With r2SCAN+rVV10, we obtain for a free-standing (0001) film of 6 cation layers cut from hexagonal (P-3m1) La2O3 (indexed on a 3.9 × 3.9 × 6.1 Å cell, 2×2 cell, bare, doped with 1 Lu for La per 53 Å² cell, dopants in the outermost cation layer) (remark: not checked against measurements) a solution energy (taking up bixbyite Lu2O3 and giving off hexagonal La2O3) of 1.120 eV per Lu and a vacuum-level step change ΔΔE_vac (doped minus undoped, dopant side minus opposite side) of -0.18 eV.